First-principles data

crystal; space group; system; theory; remark; integrated spin magnetization in the atom's Voronoi volume [electrons]; s-orbital spin population in the atom's PAW sphere [electrons]; p contribution to the site's PAW-sphere spin magnetisation [electrons]; d-projected spin magnetization within the atom's PAW sphere [electrons]
diamond cubic Si; Fd-3m; vacancy of Si next to a vacancy of Si, charge -1, spin 1/2, about Cs symmetry, nucleus: Si with 3 Si at 2.36 to 2.40 Å, 3.58 Å from the atom with the most spin, mean of 2 alike; HSE06; "the ground state is unsure; may not be the lowest state of this charge; may be spin-contaminated; not the lowest state that a search found"; 0.237; 0.043; 0.064; 0.002